## wurtzite AlN with Sc on 25% of the cation sites, stress-free, one quasi-random Al36Sc12N48 cell, lowest unconstrained path found for polarization reversal in 48 formula units
HSE06 on r2SCAN+rVV10 geometries results
remark: not checked against measurements
switching barrier: 72.3 meV per formula unit

## amorphous SiO2 with 4.1 OH per nm², band of the rock of CH3 bonded to C (the 2nd highest in wavenumber of 3 such; 3 modes per cell) at the reacting site before the step O-H* + O-Hf(NEtMe)3* → (O)2Hf(NEtMe)2* + HNEtMe (earlier: Hf(NEtMe)4 binds at O-H and loses NEtMe as HNEtMe), 1.5 nm² cell
r2SCAN+rVV10 results
remark: not checked against measurements; one small patch, and a learned potential made the glass
infrared intensity (per cell, field normal to the surface): 37 km/mol

## HfO2 in the tetragonal P42/nmc structure with Sm replacing 6.25% of the cations, charge-balanced by vacancies on 1.56% of the O sites, fully relaxed Hf30Sm2O63 supercell, one special quasi-random structure
HSE06 on r2SCAN+rVV10 geometries results
remark: not checked against measurements; the tetragonal cell is distorted, and is tetragonal only on average; 4f levels left out
highest filled level relative to the polar Pca21 phase's (aligned at the anions): -0.08 eV
lowest empty level relative to the polar Pca21 phase's (aligned at the anions): 1.1 eV

## the first transition state in the aqueous cleavage of the Si-N bond of Si(NH2)3-NHSiH3 (a cluster model of silicon nitride) by HF2⁻, 3 further explicit waters, etchant at 1 mol/L, associative path; at this point: Si-F forms
B3LYP-D4/C-PCM results
Si-N distance (bond to the leaving group): 1.710 Å
magnitude of the imaginary frequency: 116 cm-1
Si-F distance (forming bond): 2.418 Å
angle between the forming bond and the bond to the leaving group: 77 degrees

## decomposition of adsorbed CHC to adsorbed C2 and adsorbed H on silicon-terminated HfSi(210) (indexed with b < c < a)
rev-vdW-DF2 results
remark: not checked against measurements
reaction energy (each species adsorbed separately): 0.20 eV

## (2×1) Si(100) with F on every dimer atom, one each, etch step (*Ge)(*Si)SiF2 + HF(g) → (*Si)SiF3 + *GeH (HF breaking the Si-Ge back bond; once the site has reacted with 1 F2; Ge in place of one of the site's Si neighbours), 1.18 nm² supercell
HSE06-D3(BJ)//r2SCAN+rVV10 results
remark: r2SCAN+rVV10 missed its lab check on barriers
activation barrier (from the adsorbed state): 1.47 eV
transition-state energy (relative to the separated reactants): 1.21 eV
reverse barrier: 2.13 eV
overall barrier (largest rise from any state to a later one): 1.47 eV

## amorphous mixed oxide of indium, gallium and zinc in the atomic proportions 2:1:1, Ga atom (bonded to 4 O; 3.89 Å from the defect) at interstitial H (charge -1; as H on metal; nearest metals Zn at 1.6 Å, Ga at 1.8 Å, In at 3.0 Å, In at 3.2 Å and Zn at 3.3 Å)
LAK on r2SCAN geometries results
remark: such values missed their lab check; a learned potential made the glass; usually not the lowest form at this charge
quadrupole coupling C_Q of ⁷¹Ga: -8.5 MHz

## InGaZnO4 in the amorphous phase, O atom (neighbours Ga at 1.85 Å (which has 4 O), Ga at 1.95 Å (5 O), In at 2.11 Å (4 O); 2.51 Å from the defect) at an O vacancy (charge +1; the missing O was bonded to 3 In and 1 Ga; nearest metals In at 2.1 Å, In at 2.2 Å, In at 2.3 Å, Ga at 2.3 Å and Ga at 3.3 Å)
LAK on r2SCAN geometries results
remark: not checked against measurements; a learned potential made the glass; it may ionize in a larger cell; this form is never the stable one in HSE06
isotropic ¹⁷O hyperfine coupling: -63.5 MHz
principal ¹⁷O hyperfine value (smallest in size): -57.1 MHz
principal ¹⁷O hyperfine value (middle in size): -57.3 MHz
principal ¹⁷O hyperfine value (largest in size): -76.1 MHz

## a free-standing (110) film of 2 cation layers cut from α-PbO2-type (Pbcn) TiO2, indexed on a 4.5 × 5.5 × 4.9 Å cell, bare
one-shot HSE06 on r2SCAN+rVV10 orbitals and geometries results
remark: not checked against measurements; one-shot gaps come out too wide in this compound; the k-mesh can miss a band edge
electron affinity (mean of both faces): 3.67 eV
calculated band gap (counting any surface states): 4.87 eV

## dissociative electron attachment to gas-phase Nb(O)H3 yielding NbH3⁻ + O
r2SCAN-D4//ωB97X-D3(BJ) results
remark: not checked against measurements
thermochemical threshold energy at 0 K: 6.59 eV

## gas-phase dissociative electron attachment e⁻ + TiCp(NMe2)3 → TiCp(NMe2)2 + NMe2⁻
ωB97M-V//ωB97X-D3(BJ) results
remark: not checked against measurements
thermochemical threshold energy at 0 K: 2.14 eV

## Zn/Ti co-doped zinc-blende Al0.67Sc0.33N (4.17% Zn and 4.17% Ti, as fractions of cation sites), fully relaxed Al28Sc16Ti2Zn2N48 supercell, one special quasi-random structure
HSE06 on r2SCAN+rVV10 geometries results
remark: this method missed its lab check
calculated band gap (counting any defect levels): 3.31 eV

## gaseous nPrSH, name: 1-propanethiol
ωB97M-V//ωB97X-D3(BJ) results
remark: not checked against measurements; the ion is at best metastable
adiabatic electron affinity (the anion is in loosely held pieces): -0.67 eV

## gaseous Ru(thd)2, thd: 2,2,6,6-tetramethyl-3,5-heptanedionato
r2SCAN-D4//PBE0-D3(BJ) results
energy of the singlet relative to the triplet: 78.6 kJ/mol

## transition state 2 of the aqueous-phase Sn(OH)3-OSn(OH)3 + HF reaction (Sn–O scission, cluster model of SnO2), 4 further explicit waters, etchant at 1 mol/L, a path on which the metal first binds the new group; at this point: Sn-O breaks
B3LYP-D4/C-PCM results
Sn-O distance (bond to the leaving group): 3.146 Å
magnitude of the imaginary frequency: 76 cm-1

## Ir (#225), phosphorus interstitial, p(PH3) = p(H2) = 1 bar, assuming no compound formation
r2SCAN+rVV10 on rescaled r2SCAN geometries results
remark: not checked against measurements; the small cell strains the interstitial, raising its energy
log10 of the solubility in P atoms per host atom (100 °C): -42.9
log10 of the solubility in P atoms per host atom (400 °C): -23.7
log10 of the solubility in P atoms per host atom (800 °C): -14.6